Calculated properties

compound; system; functional; Sb-Cl distance (center to ligand) [Å]; Sb-N distance [Å]; Cl-Sb-Cl angle [degrees]; smallest Cl-Sb-N angle [degrees]; largest Cl-Sb-N angle [degrees]
gaseous SbCl2(NMe2)⁺; doublet, cation of: dichloro(dimethylamido)antimony; ωB97X-D3(BJ); 2.288; 2.177; 98; 90; 91